Simulation summary

Task: estimate the r2SCAN meta-GGA result for Fe3CoPt2Ni2 (space group Pmmm, no. 47) (remark: doubtful: it includes the strain energy of another functional's geometry).
Answer: ΔE_f -0.22 eV/atom

Q: What does WC give for NaPbMnH6 (space group F-43m, no. 216)?
A: The ΔE_f is -0.02 eV/atom.

Task: estimate the HSE06 hybrid DFT result for Sr2Ag2CoO2Se2 (space group I4/mmm, no. 139).
Answer: ΔE_f -1.53 eV/atom

Q: What does r²SCAN+D4 give for Hg4STe3 (space group R3m, no. 160) (remark: doubtful: it includes the strain energy of another functional's geometry)?
A: The ΔE_f is -0.16 eV/atom.

Q: What does DFT (PBEsol) give for ZrRhCuIn (space group F-43m, no. 216)?
A: The ΔE_f is -0.47 eV/atom.

Task: estimate the DFT-LDA result for Ag2CdSTe (space group P3m1, no. 156) (remark: doubtful: it includes the strain energy of another functional's geometry).
Answer: ΔE_f -0.12 eV/atom

Task: estimate the DFT-LDA result for Sc2Hf2O7 (space group Fd-3m, no. 227) (remark: doubtful: it includes the strain energy of another functional's geometry).
Answer: ΔE_f -3.66 eV/atom

Q: What does r2SCAN meta-GGA give for Al7As3Sb4 (space group R3, no. 146)?
A: The ΔE_f is -0.40 eV/atom.

Task: estimate the WC result for Ta3NbMo2 (space group I4/mmm, no. 139) (ordering with I4/mmm symmetry, 56% of pairs unlike) (remark: doubtful: it includes the strain energy of another functional's geometry).
Answer: ΔE_f -0.12 eV/atom

Q: What does r2SCAN meta-GGA give for WPt6Ti5 (space group Cmmm, no. 65)?
A: The ΔE_f is -0.86 eV/atom.

Task: estimate the HSE06 hybrid DFT result for LaYO3 (space group R-3, no. 148) (ordering with R-3 symmetry, 56% of pairs unlike).
Answer: ΔE_f -3.65 eV/atom

Q: What does DFT (PBEsol) give for InB4P4Sb (space group Imm2, no. 44)?
A: The ΔE_f is 0.01 eV/atom.